| Crystal | Space group | Case | Method | Electron effective mass [m_e] |
|---|---|---|---|---|
| monoclinic ordered GeS0.5Te0.5 | Cm, no. 8 | -1.2% uniaxial strain along [100] | DFT (PBEsol) | 0.14 |
| InAl2SbAs2 | Imm2 | - | mBJ | 0.10 |
| trigonal ordered Mg0.5Zn0.5Se | P3m1, no. 156 | - | DFT (LDA) | 0.13 |
| trigonal CuBiSbCl | P3m1, no. 156 | at 1 GPa | PBE+D3(BJ) | 0.29 |